Computed values

Calculations on PtCuAl [P3m1] with r2SCAN yield an elastic constant C13 of 121.9 GPa, an elastic constant C33 of 305.5 GPa, an elastic constant C44 of 59.02 GPa, a Drude plasma energy (mean over directions) of 7.155 eV, a Drude plasma energy (in the basal plane) of 6.798 eV and a Drude plasma energy (along c) of 7.819 eV.